Simulation summary

Formula; Case; Method; Remark; Lattice constant a [angstrom]; Cell length c [angstrom]
layered hexagonal (held flat) AlN with Zn on 8.33% of the cation sites and Ti on 8.33% of the cation sites; clamped to the wurtzite phase's (0001) plane at -3% biaxial strain, one quasi-random Al40Zn4Ti4N48 cell; r2SCAN+rVV10; not checked against measurements; 3.043; 4.666